First-principles data

crystal; symmetry; system; theory; electron band mass [m₀]
ordered ZnTe0.25Se0.25S0.5; Pm; 2 + 2 superlattice; DFT (LDA); 0.13
MgCdZn2S4; P3m1; 2 + 2 superlattice; DFT-PBEsol; 0.18